r²SCAN on r²SCAN+rVV10 geometries predicts that an N atom (in C4H13N2Si; bonded to 2 C and Si; accepting an H bond from O; one of 2 alike) of the adsorbed product of the step O-H* + SiH(NMe2)3 → O-SiH(NMe2)2* + HNMe2 on hydroxylated (0001) surface of α-Al₂O₃ with a bridging OH density of 15.3 nm⁻² (surface coverage 0.73 nm⁻²) (remark: the product may have lower forms) has a highest minus lowest initial-state N 1s core-level shift (CLS) among like atoms of 0.07 eV.